First-principles data

compound & system & functional & result \\
\hline
first transition state for cleavage of the Si-N bond in the silicon nitride cluster model Si(OH)$_3$-NHSiH$_3$ by aqueous OH⁻ & 6 further explicit waters, etchant at 1 mol/L, associative path; at this point: Si-O forms and 2 H transfers & ωB97M-V/SMD//B3LYP-D4 & Si–N(leaving group) Wiberg bond index 0.76; intrinsic atomic orbital partial charge on the central silicon atom 1.82 e; IAO charge q(N) of the leaving atom -1.19 e; Wiberg index of the developing Si···O bond 0.31 \\
third transition state in the aqueous cleavage of the Si-N bond of Si(NH2)F2-N(SiH3)2 (a cluster model of silicon nitride) by two HF & 3 further explicit waters, etchant at 1 mol/L, its parts already together, associative path; at this point: 2 H transfers & ωB97M-V/SMD//B3LYP-D4 & Si–N(leaving group) Wiberg bond index 0.52; intrinsic atomic orbital partial charge on the central silicon atom 1.92 e; IAO charge q(N) of the leaving atom -1.26 e \\